antifluorite lithium sulfide (Fm$\bar{3}$m) / r²SCAN+rVV10 / ΔE$_f$ -1.52 eV/atom; vs measured: formation enthalpy = -446.6 kJ/mol, or -1.543 eV/atom (298 K)
TlYS$_2$ (R$\bar{3}$m) / HSE06 / ΔE$_f$ -1.66 eV/atom
MnFeGa2 (P4/mmm) / r2SCAN / ΔE$_f$ -0.18 eV/atom
InSb$_2$Se$_3$ (C2/m) / r²SCAN+rVV10 / ΔE$_f$ -0.32 eV/atom
Sr$_2$CuF$_6$ (Cmce) / r²SCAN+U / ΔE$_f$ -3.47 eV/atom
Mn$_2$Pd$_3$Sn (C2/m) / r2SCAN / ΔE$_f$ -0.51 eV/atom
Ni2Ta8O15 (C2/c) / r2SCAN / ΔE$_f$ -2.35 eV/atom
ZrMnAl (Amm2) / r2SCAN / ΔE$_f$ -0.42 eV/atom